Computed values

BaSrIn2N2 in Imma by r²SCAN → ρ 5.950 g/cc, average nearest-neighbor distance 2.265 Å, lattice parameter along the a axis 5.620 Å, b-axis lattice constant 5.700 Å, unit cell dimension c 16.82 Å, average bond length from Sr to its 5 closest atoms 2.790 Å
ordered Ga0.5Al0.5Sb in R3m by M05 → calculated electronic band gap 1.53 eV
intermetallic TiRh4Zn2Mg in P4/mmm by MS-PBEl → density of states within about 0.2 eV of the Fermi energy 0.358 states/eV per atom
ordered Zr0.2Ti0.8C in I4/m by PET-OMAD-S (machine-learned potential) → formation energy -0.88 eV/atom
intermetallic Hf4Ru in I4/m, at p = 6 GPa by PBEsol → lowest zone-centre optic mode frequency (negative when imaginary) 70.12 cm^-1
WTaGeSi3 in Amm2 by PBEsol → volume per atom 14.2 A^3/atom
SrLa2AlO in P4/mmm by MACE-MPA-0 (machine-learned potential) → lowest zone-centre optic mode frequency (negative when imaginary) 49.73 cm^-1
hafnium vanadium oxide Hf3VO8 in Immm by r²SCAN → calculated electronic band gap 0.47 eV
gold gallium sulfide AuGaS2 in R-3m by LDA → electron effective mass 0.23 m_e
strontium chromium carbide SrCr2C2 in I4/mmm, under biaxial strain of +1% in the (001) plane by PBEsol → density of states within about 0.2 eV of the Fermi energy 0.884 states/eV per atom, largest single-site spin moment (m_max) 0.000 μB, strain energy 2.023 meV/atom, mean in-plane normal stress in the tension-positive convention 2.693 GPa
Sr2SnTe3Se in Ama2 by N12 → volume per atom 35.2 A^3/atom
francium molybdenum silver bromide Fr2MoAgBr6 in Fm-3m by r²SCAN → electron effective mass 0.38 m_e